Within PBE, gallium-I is found to have a DOS within ~0.4 eV of EF of 0.248 states/eV per atom.

Within LDA, rock-salt ZrC (Fm-3m) is found to have a DOS within ~0.4 eV of EF of 0.165 states/eV per atom.

Within PBE, AgRh (No. 123) is found to have a DOS within ~0.4 eV of EF of 1.265 states/eV per atom, an electron spin polarization in an energy window around EF of -24.82 % and a largest on-site spin moment of 0.603 μ_B.

Within PBEsol, Lu2ZrB6 (No. 166) is found to have a DOS within ~0.4 eV of EF of 0.247 states/eV per atom, a Voigt–Reuss–Hill shear modulus of 207.3 GPa, an E_Hill of 466.9 GPa, a frequency of the highest optical mode at Γ in the computed cell of 754.4 1/cm, an E_mix (ref. LuB2 and ZrB2, both P6/mmm) of 0.962 meV per atom and a Poisson's ratio (Voigt–Reuss–Hill average) of 0.126.

Within WC, rock-salt tantalum carbide (remark: doubtful) is found to have a DOS within ~0.4 eV of EF of 0.303 states/eV per atom.

Nb6InSn (No. 200) was studied in r2SCAN, where its DOS within ~0.4 eV of EF equals 1.189 states/eV per atom.

face-centered cubic aluminum was studied in PBEsol (remark: doubtful), where its DOS within ~0.4 eV of EF equals 0.406 states/eV per atom.

Within SCAN, VCr3 (Fm-3m) is found to have a DOS within ~0.4 eV of EF of 0.561 states/eV per atom.

pyrite-type rhodium ditelluride was studied in revPBE, where its DOS within ~0.4 eV of EF equals 0.614 states/eV per atom.

SrAg3 (No. 221) was studied in PBEsol, where its DOS within ~0.4 eV of EF equals 0.456 states/eV per atom, its Voigt–Reuss–Hill shear modulus equals 10.15 GPa, its E_Hill equals 28.62 GPa, its frequency of the highest optical mode at Γ in the computed cell equals 151.5 1/cm, its Poisson's ratio (Voigt–Reuss–Hill average) equals 0.410 and its longitudinal sound velocity vl (polycrystalline) equals 2.934 km/s.

Within PBEsol, body-centered cubic barium is found to have a DOS within ~0.4 eV of EF of 1.401 states/eV per atom, a Voigt–Reuss–Hill shear modulus of 6.32 GPa, an E_Hill of 15.43 GPa, a C11 of 12.73 GPa, a C12 of 7.50 GPa and a C44 of 11.23 GPa. As measured, it has a shear modulus of 4.9 GPa (bcc), a Young's modulus of 12.65 GPa (polycrystal, 298 K), a C11 of 12.6 GPa (single crystal), a C12 of 8 GPa (single crystal) and a C44 of 9.5 GPa (single crystal).

Within PBE, Nb (Im-3m) is found to have a DOS within ~0.4 eV of EF of 1.394 states/eV per atom.

ordered Zr0.5Ti0.5N (No. 123) ((1,1) superlattice) was studied in r2SCAN, where its DOS within ~0.4 eV of EF equals 0.416 states/eV per atom, its isotropically averaged Drude plasma energy equals 7.758 eV, its basal-plane Drude plasma energy ħω_p equals 7.754 eV, its ωp ∥ c equals 7.766 eV, its orientationally averaged ρλ figure of merit equals 6.412 10⁻¹⁶ Ω m² and its ρλ figure of merit for basal-plane transport equals 6.443 10⁻¹⁶ Ω m².

Within PBE, fcc iridium (No. 225) is found to have a DOS within ~0.4 eV of EF of 0.999 states/eV per atom.

rhombohedral bismuth (No. 166) was studied in PBE (remark: doubtful), where its DOS within ~0.4 eV of EF equals 0.185 states/eV per atom.

Within PBE, Ta3V (No. 225) is found to have a DOS within ~0.4 eV of EF of 1.410 states/eV per atom.

ordered Hf0.5Ti0.5N (No. 129) ((2,2) superlattice) was studied in PBE, where its DOS within ~0.4 eV of EF equals 0.391 states/eV per atom.

ordered Sr0.5Ca0.5 (No. 123) was studied in r2SCAN+rVV10 (remark: doubtful: the average over energy may be far from the value at the Fermi level itself, and can even change the other way), where its DOS within ~0.4 eV of EF equals 1.115 states/eV per atom.

Within LDA, Ti2FeRe (No. 123) is found to have a DOS within ~0.4 eV of EF of 0.661 states/eV per atom and an E_mix (ref. TiRe and TiFe, both Pm-3m) of 43.50 meV per atom.

Co2RhAl3 (No. 164) was studied in revTPSS (remark: doubtful), where its DOS within ~0.4 eV of EF equals 0.366 states/eV per atom.

Within LDA, PtBiSe (No. 198) is found to have a DOS within ~0.4 eV of EF of 0.423 states/eV per atom.

Within PBEsol, alpha-calcium is found to have a DOS within ~0.4 eV of EF of 1.172 states/eV per atom, a Voigt–Reuss–Hill shear modulus of 7.93 GPa, an E_Hill of 20.73 GPa, a C11 of 22.67 GPa, a C12 of 15.64 GPa and a C44 of 13.54 GPa. In the lab, it shows a shear modulus of 7.5 GPa (fcc), a Young's modulus of 20 GPa (fcc), a C11 of 22.8 GPa (single crystal), a C12 of 16 GPa (single crystal) and a C44 of 14 GPa (single crystal).

ZrTiC2 (P4/nmm) (2 + 2 superlattice) was studied in PBEsol, where its DOS within ~0.4 eV of EF equals 0.166 states/eV per atom, its Voigt–Reuss–Hill shear modulus equals 173.3 GPa, its E_Hill equals 420.1 GPa, its Poisson's ratio (Voigt–Reuss–Hill average) equals 0.212, its longitudinal sound velocity vl (polycrystalline) equals 8.943 km/s and its transverse wave speed cT in a polycrystalline solid equals 5.406 km/s.

Within PBEsol, hcp magnesium (No. 194) (remark: doubtful) is found to have a DOS within ~0.4 eV of EF of 0.362 states/eV per atom.